formula; case; theory; largest spin moment on one atom [μB]
LiNbO3-type MnSnO₃; at a pressure of 2.5 GPa; DFT-r2SCAN; 4.514